DFT results

4H-SiC, Mo_i, 4H polytype, charge +2, spin 1, about Cs symmetry, nucleus: Mo with 6 C at 2.13 to 2.30 Å and 6 Si at 2.20 to 2.57 Å, part of the defect and with the most spin by PBEsol on HSE06 geometries (remark: transition-metal guests' couplings missed their lab check; the ground state is unsure; the orbital term is left out, and may be large) → a_iso for molybdenum-95 32.9 MHz, molybdenum-95 axial hyperfine coupling b (A∥ = a + 2b) -8.83 MHz